r2SCAN gives Sr3ZnGe2O8 (P-3m1) a bulk modulus of 103 GPa.
r2SCAN predicts that La3Co4Ni2 (C2/m) has a nearest neighbours (Co–Co) of 2.24 Å, a nearest neighbours (Co–Ni) of 2.29 Å, a nearest neighbours (La–Co) of 3.07 Å and a nearest neighbours (La–Ni) of 3.09 Å.
r2SCAN predicts that NiRuIr3 (P2_1/m) has an electrons per atom (filled shells, Ni 3d) of 8.8, a band centre from the Fermi level (filled shells, Ni 3d) of -2.25 eV, an electrons per atom (filled shells, Ru 4d) of 7.2, a band centre from the Fermi level (filled shells, Ru 4d) of -3.48 eV, an electrons per atom (filled shells, Ir 5d) of 7.8 and a band centre from the Fermi level (filled shells, Ir 5d) of -3.98 eV.
r2SCAN gives TiAuZn4 (P6/mmm) a resistivity times mean free path along worst axis of 20.2 ×10⁻¹⁶ Ω m².
r2SCAN gives YNiRu2Ga4 (R-3m) an absorption of a small sphere in water (400 to 700 nm) of 18 μm²/μm³ and an absorption of a small sphere in water (700 to 1350 nm) of 5.2 μm²/μm³.
r2SCAN+rVV10 gives the 119Sn Mössbauer spectrum of Y3SnSe2 (C2/c) an isomer shift against CaSnO3 or SnO2 (Sn) of 1.87 mm/s, a quadrupole splitting (Sn) of 0.10 mm/s, a field gradient Vzz (Sn) of -1.15 ×10²¹ V/m² and a field gradient's asymmetry (Sn) of 0.48.
r2SCAN+rVV10 gives Ag2Pb2US6 (C2/m) an electrons per atom (filled shells, U 5f) of 2.8, a band centre from the valence band top (filled shells, U 5f) of -1.33 eV, an electrons per atom (filled shells, S 3p) of 4.5 and a band centre from the valence band top (filled shells, S 3p) of -2.49 eV.
r2SCAN predicts that FePd3Pt4 (C2/m) has a resistivity times mean free path along worst axis of 16.0 ×10⁻¹⁶ Ω m² and a spin polarisation of current of 11 %.
r2SCAN+rVV10 gives C15H9N (Fdd2) an elastic constant (C11) of 12.6 GPa, an elastic constant (C12) of 7.6 GPa, an elastic constant (C13) of 5.5 GPa, an elastic constant (C22) of 20.8 GPa, an elastic constant (C23) of 0.9 GPa and an elastic constant (C33) of 120 GPa.
r2SCAN predicts that Ca2CoIr2 (Immm) has a states at the Fermi level per eV per atom of its element (Ca 3d) of 0.12, a states at the Fermi level per eV per atom of its element (Co 3d) of 0.32 and a states at the Fermi level per eV per atom of its element (Ir 5d) of 0.52.
r2SCAN predicts that Na2Sb4O7 (C2/c) has an elastic constant (C46) of -3.3 GPa.
r2SCAN+rVV10 predicts that C4H10N2O10Zn (C2/c) has an electrons per atom (filled shells, N 2p) of 1.8, a band centre from the valence band top (filled shells, N 2p) of -7.82 eV, an electrons per atom (filled shells, H 1s) of 0.6, a band centre from the valence band top (filled shells, H 1s) of -5.26 eV, an electrons per atom (filled shells, Zn 3d) of 10 and a band centre from the valence band top (filled shells, Zn 3d) of -4.02 eV.
HSE06 gives TlPtH2Cl8 (C2/m) a sizes of the largest moments within atomic spheres (Tl) of 0.27 μB and a sizes of the largest moments within atomic spheres (Cl) of 0.11 μB.
r2SCAN with spin–orbit coupling predicts that CsZnPO4 (Pna2_1) has a r2SCAN gap with the coupling of 4.77 eV.
HSE06 gives RbCoMoCl6 (C2) a calculated least direct gap of 3.33 eV.
r2SCAN gives Ti2TaCo3 (P4/mmm) a mean interband ε2 from 800 to 2500 nm of 24.
r2SCAN+rVV10 gives C13H21NaO4 (P1) a nearest neighbours (H–O) of 0.98 Å, a nearest neighbours (H–C) of 1.08 Å, a nearest neighbours (C–O) of 1.25 Å, a nearest neighbours (C–C) of 1.39 Å and a nearest neighbours (Na–O) of 2.28 Å.
r2SCAN gives Na2PbF6 (P-31m) a mean electron mass of 0.91 m_e.
r2SCAN gives ZrRh2Pt8 (C2/m) a states at the Fermi level of 1.03 per eV per atom.
HSE06 predicts that K2TiO2Se (C2/c) has a calculated least direct gap of 3.46 eV and a calculated band gap with spin-orbit coupling of 3.29 eV.
r2SCAN gives Co6Al5Ge (Cmmm) a field gradient Vzz (Ge) of 0.54 ×10²¹ V/m², a field gradient's asymmetry (Ge) of 0.54, a quadrupole coupling size (Ge) of 2.56 MHz and a highest NQR line (Ge) of 0.416 MHz.
r2SCAN predicts that TaNiRuRh (Pmmm) has an absorption of a small sphere in water (400 to 700 nm) of 7.6 μm²/μm³ and an absorption of a small sphere in water (700 to 1350 nm) of 3.4 μm²/μm³.
r2SCAN gives Rh2PtBi4 (Fdd2) a mean Bader charge (Rh) of -0.49 e, a mean Bader charge (Pt) of -0.77 e and a mean Bader charge (Bi) of 0.44 e.
r2SCAN+rVV10 predicts that La8Bi3Te4Se (R-3m) has an electrons per atom (filled shells, La 5d) of 2.1, an electrons per atom (filled shells, La 4f) of 0.2, a band centre from the Fermi level (filled shells, La 4f) of -1.96 eV, an electrons per atom (filled shells, Bi 6s) of 1.5, a band centre from the Fermi level (filled shells, Bi 6s) of -10.94 eV and an electrons per atom (filled shells, Bi 6p) of 3.6.